Simulation summary

r2SCAN+rVV10 predicts that K2Te3 [Pnma] has a total magnetic moment per atom of 0.00 Bohr magnetons per atom.

r²SCAN predicts that ilmenite-type LiAsO3 [R-3] has a total magnetic moment per atom of 0.00 Bohr magnetons per atom.

r²SCAN gives Ca8Nb7VO24(O2)4 [P1] a total magnetic moment per atom of 0.00 Bohr magnetons per atom.

r2SCAN+rVV10 predicts that Ge2SeS [P21/m] has a total magnetic moment per atom of 0.00 Bohr magnetons per atom.